Simulation summary

Within r2SCAN+rVV10, a bilayer of WSiGeN4 (N-Si-N-W-N-Ge-N from the bottom) on WSi2N4 with its upper layer shifted 5/12 of the cell's long diagonal from AbBcBbA AcCbCcA stacking (sites lettered from the bottom, anions in capitals, strained to a common lattice, AbBcBbA BaAcAaB is at 1/3) (remark: not checked against measurements) is found to have an energy relative to the AbBcBbA BaAcAaB stacking of 15.76 meV per unit cell, a d_int (distance between the layers' facing atomic planes) of 2.961 Å and an electrostatic potential difference (vacuum above minus vacuum below) of -553.7 mV.

Within HSE06-D3(BJ) on r2SCAN+rVV10 geometries, a bilayer of WSiGeN4 (N-Ge-N-W-N-Si-N from the bottom) on MoSi2N4 in AbBcBbA AcCbCcA stacking (stacking notation starts at the bottom, capitals mark anions, common in-plane lattice imposed on the layers) (remark: not checked against measurements; sensitive to the layer spacing, which this method didn't relax) is found to have an energy relative to the AbBcBbA BaAcAaB stacking of 114.88 meV per unit cell.